Simulation summary

formula, symmetry, case, functional, bulk modulus [GPa]
Ag2AsSe3, #2, -, r²SCAN, 23
AgMgGaSe3 (silver magnesium gallium selenide), #8, -, r²SCAN, 53
Ca3Ag3Al8, Immm, -, r²SCAN, 68
ordered CdW0.5Mo0.5O4, #82, -, r²SCAN, 106
Mn-Co compound MnCo7, #229, -, r²SCAN, 192
3R-YCuO2, -, -, r²SCAN, 128
Ca3Si2As4, #14, -, r²SCAN, 54
KGe3As3, Pnma, -, r2SCAN+rVV10, 21
Sc5Si2Te2, Cmce, no spin, r²SCAN, 76
NaGaH3 (sodium gallium hydride), #14, -, r²SCAN, 10
CdAlSbTe, #160, -, r2SCAN+rVV10, 49
NaBiSe2 (sodium bismuth selenide), #166, -, r2SCAN+rVV10, 41